- AuInTe2 [P3m1], (11-20)-oriented surface, thickness t = 6.9 Å: DFT (LDA) ionisation energy 5.2 eV
- LiBr, (001)-cut slab, ~14 Å thick, outermost Li replaced by Ag: HSE06@PBE ionisation energy 5.7 eV
- Hf4Se4Te3S [P3m1], two-dimensional (2D) nanosheet, 1L: DFT-r2SCAN (remark: doubtful) ionisation energy 5.1 eV
- PbBr2, two-dimensional (2D) nanosheet: DFT-PBE ionisation energy 7.0 eV
- PbSnSTe [R3m], (11-20)-oriented surface, thickness t = 6.6 Å: DFT-PBE ionisation energy 4.4 eV
- Al5P2As3 [Cm], (010)-oriented surface, thickness t = 4.0 Å: DFT-PBE ionisation energy 5.7 eV
- monoclinic ZrO2 [P21/c], (010)-oriented surface, thickness t = 10.5 Å: DFT (LDA) ionisation energy 3.8 eV
- Mo3Te4Se2, two-dimensional (2D) nanosheet: PBE0@PBE ionisation energy 5.4 eV
- wurtzite BN, (11-20)-oriented surface, thickness t = 10.2 Å: DFT-PBE ionisation energy 6.7 eV
- ScIn2AlN4, (010) film, about 8 Å thick (on the ordered crystal's own axes): PBE+rVV10L ionisation energy 4.9 eV
- CdI2-type MgBr2, two-dimensional (2D) nanosheet, 2-layer-thick film: PBE+D3(BJ) ionisation energy 7.3 eV
- hawleyite (CdS), (110)-oriented surface, thickness t = 18.5 Å: DFT-r2SCAN ionisation energy 6.3 eV [lab value: CdS (phase not stated): ionisation energy = 6.7 eV (single crystal, (110) face, 1x1 surface)]
- SnO2 [Pbca], (010)-oriented surface, thickness t = 4.8 Å: HSE03 ionisation energy 9.3 eV [lab value: SnO2 (P42/mnm): ionisation energy = 8.6 eV]
- tetragonal WO3 [P4/ncc], (100)-oriented surface, thickness t = 5.3 Å: DFT-r2SCAN ionisation energy 8.8 eV
- BiSb3Te6, sheet: DFT-PBEsol ionisation energy 5.1 eV
- Cd2PI [P3m1], (11-20)-oriented surface, thickness t = 4.3 Å: DFT-PBE ionisation energy 5.6 eV
- InGaSe2 [R3m], two-dimensional (2D) nanosheet, 4-layer-thick film: PBEsol+D3 (remark: doubtful) ionisation energy 4.7 eV
- K2S3 [Cmc21], (100)-oriented surface, thickness t = 10.7 Å: revPBE ionisation energy 4.5 eV
- GaAlSb2 [R3m], (11-20)-oriented surface, thickness t = 4.4 Å: PBE+D3(BJ) ionisation energy 4.9 eV
- hexagonal Li3Sb, (0001)-oriented surface, thickness t = 8.3 Å: RPBE+D3 ionisation energy 3.0 eV [lab value: Li3Sb (α, Na3As type, P63/mmc): ionisation energy = 3.9 eV (photoemissive threshold)]
- InAl2P2As [P3m1], (11-20)-oriented surface, thickness t = 4.0 Å: DFT (LDA) ionisation energy 6.1 eV
- α-cristobalite SiO2, (001)-oriented surface, thickness t = 15.5 Å: HSE06@PBE ionisation energy 9.3 eV [lab value: SiO2 (amorphous): ionisation energy = 9.4 eV]
- LiGaSe2 [R3m], (11-20)-oriented surface, thickness t = 8.1 Å: MS2 ionisation energy 6.0 eV
- CdSe, (10-10) film, about 11 Å thick, with Te for the outermost Se: DFT-PBEsol ionisation energy 5.0 eV
- Tl3Cl2I [P-6m2], (11-20) surface, 4.6 Å film: DFT-PBE ionisation energy 5.4 eV
- YNbO4 [P2/c], (001)-oriented surface, thickness t = 10.5 Å: DFT-PBE ionisation energy 7.2 eV
- Si3As2P, two-dimensional (2D) nanosheet: WC ionisation energy 5.3 eV
- Sc4SeTe5, two-dimensional (2D) nanosheet: HSEsol ionisation energy 5.7 eV
- phenacite-type Ge3N4, (0001)-oriented surface, thickness t = 7.8 Å: HSE06@PBE ionisation energy 6.8 eV
- InGa2P2As [Cm], (010)-oriented surface, thickness t = 4.0 Å: vdW-DF ionisation energy 5.4 eV
- Rb2S3 [Cmc21], (100)-oriented surface, thickness t = 11.0 Å: PBE+D3(BJ) ionisation energy 4.5 eV
- Li3AgPCl [R3m], (11-20)-oriented surface, thickness t = 7.1 Å: HSE06@PBE ionisation energy 5.0 eV